{"formula": "InAgS₂", "sg": "R-3m, rhombohedral", "xc": "PBE", "formation energy [eV per atom]": -0.35}
{"formula": "CoFeNb", "sg": "Cmcm, orthorhombic", "xc": "r²SCAN", "maximum atomic magnetic moment μ_max [μB]": 2.72, "saturation magnetization [T]": 1.26, "spin polarization ratio at the Fermi energy (absolute value) [%]": 28, "energy of the lowest non-ferromagnetic order relative to the ferromagnetic state [meV per magnetic atom]": 4}